Q: What does HSE06 give for a Mg_Si-Sc_Si pair in 4H-SiC (4H polytype, charge 0, spin 3/2, on the hexagonal site of Si and the quasi-cubic site of Si, about Cs symmetry, nucleus: Si with 4 C at 1.85 to 1.89 Å, 3.49 Å from the atom with the most spin, mean of 2 alike) (remark: the ground state is unsure; the isotropic part lacks core polarization)?
A: The principal ²⁹Si hyperfine value (smallest in size) is 7.73 MHz, the principal ²⁹Si hyperfine value (middle in size) is 8.96 MHz and the principal ²⁹Si hyperfine value (largest in size) is 9.29 MHz.